First-principles data

With DFT (PBE), we obtain for intermetallic CoCuAl (F-43m, No. 216) ((111) in-plane biaxial strain of +0.5%) a unit-cell edge length a of 5.549 Å, a density of 5.812 g/cm3, an average distance from each atom to its closest neighbor of 2.398 Å, a min. Cu–1NN distance of 2.397 Å, a distance from Cu to its farthest first-shell neighbor of 2.405 Å and an εzz (z normal to the (111) plane) of -0.910 %.